First-principles data

ordered Ta₀.₅Nb₀.₅N(100) surface [No. 44], slab thickness = 4.4 Å; rev-vdW-DF2; D(E) averaged from about 0.2 eV below to about 0.2 eV above E_F: 0.817 states/eV per atom
HfSnSe₄ [No. 10], free-standing 2D crystal, 1L nanosheet; GGA-PBE; D(E) averaged from about 0.2 eV below to about 0.2 eV above E_F: 0.198 states/eV per atom
TaNbC2 [R-3m], neutral C vacancy, 28-atom cell, from the pure elements; r²SCAN; E_f: 0.50 eV
MgSnBi2 [R3m], Sb substituting for Sn, 1 in 7; r²SCAN (remark: doubtful: it includes the strain energy of another functional's geometry); ΔE_sub: 0.32 eV
SiC [Pm], B substituting for C (site 2 of 6), 1 in 12; r²SCAN; cell length a: 5.543 Å; lattice constant b: 3.046 Å; lattice constant c: 7.795 Å; mean dopant–neighbour distance over the 4 closest atoms: 1.938 Å; ΔV_atom/V_atom: 0.718 %
ordered ZnSe₀.₂Te₀.₈ [No. 160]; r²SCAN; electron effective mass m*: 0.14 mₑ
AlBNP(112̄0) surface [No. 156], slab thickness = 11.1 Å; r²SCAN; average distance from each atom to its closest neighbor: 1.724 Å; film thickness (nucleus to nucleus): 10.01 Å; shortest interatomic distance: 1.409 Å
ordered AgAl₀.₅Ga₀.₅Te₂ [No. 82]; GGA-PBE; average volume per atom: 31.5 Å³ per atom
Li3Ag2 [P4/mmm], (110) surface, 8.9 Å film; r²SCAN (remark: doubtful); D(E) averaged from about 0.2 eV below to about 0.2 eV above E_F: 0.306 states/eV per atom
trisilicon tetranitride, (0001)-oriented slab, ~7 Å thick, outermost N replaced by P; GGA-PBE; ionization energy: 5.78 eV
LaAlTa2O8 [Cm]; mBJ (remark: doubtful); m_h* (harmonic average over directions): 3.640 mₑ
Sn3GeTe2Se2 [Cm]; PET-OMat-S (machine-learned potential); Hill-averaged shear modulus G_H: 14.02 GPa; polycrystalline Young's modulus (Hill): 35.61 GPa; max. Γ phonon freq. (computed cell): 169.8 cm^-1; alloy formation enthalpy from the R3m parent compounds Sn₃GeTe₄ and Sn₃GeSe₄: 9.571 meV per atom; ν (Hill average): 0.270; aggregate compressional wave velocity V_P: 2.782 km/s
WCrS₂Se₂ [No. 156], neutral tungsten-on-chromium antisite (W_Cr), 24-atom supercell, elemental reference states; LDA (remark: doubtful: it includes the strain energy of another functional's geometry); E_f: -0.32 eV
CoNi₂Al₃(101̄0) surface [No. 164], slab thickness = 10.5 Å; GGA-PBEsol; average distance from each atom to its closest neighbor: 2.402 Å; film thickness (nucleus to nucleus): 9.216 Å; shortest interatomic distance: 2.303 Å
Y₃BiO₄Cl₄, free-standing 2D crystal; GGA-PBEsol; average distance from each atom to its closest neighbor: 2.481 Å; thickness between the outermost atoms: 5.251 Å; cell length a: 5.321 Å; average bond length from Bi to its 4 closest atoms: 2.264 Å; average bond length from Y to its 4 closest atoms: 2.207 Å
Mo₃CrN₄ [No. 187]; MACE-MPA-0 (machine-learned potential); average volume per atom: 9.6 Å³ per atom
ordered Ga₀.₅Al₀.₅(100) surface [No. 39], slab thickness = 13.7 Å; LDA (remark: doubtful); D(E) averaged from about 0.2 eV below to about 0.2 eV above E_F: 0.232 states/eV per atom
ScTaC₂ [No. 194]; RPBE; D(E) averaged from about 0.4 eV below to about 0.4 eV above E_F: 0.196 states/eV per atom
TaMo3N4 [P-3m1]; GGA-PBE; cell length a: 2.875 Å; lattice constant c: 11.52 Å
β-molybdenum diboride; r²SCAN; D(E) averaged from about 0.4 eV below to about 0.4 eV above E_F: 0.280 states/eV per atom
Li2CuO2 [Immm], neutral Li interstitial, 25-atom cell; HSE (remark: doubtful); calculated widest band gap in the vicinity of the Fermi level: 1.762 eV
Sn₂GeSe₆ [No. 162]; PET-OMAD-S+D3(BJ) (machine-learned potential); bulk modulus K: 46 GPa
indium(II) sulfide [No. 12], free-standing 2D crystal, 3-layer stack; LDA; E_vac − E_CBM: 4.28 eV
MgCd₂SeTe₂ [No. 156], substitutional bismuth impurity at the tellurium site (Bi_Te) (next to 4 Cd), site fraction 1/8; r²SCAN (remark: doubtful: the moment doesn't fit the electron count, so bands are partly filled on this k-mesh); total spin magnetic moment of the cell: 0.777 Bohr magnetons; largest local spin magnetic moment μ_spin: 0.226 Bohr magnetons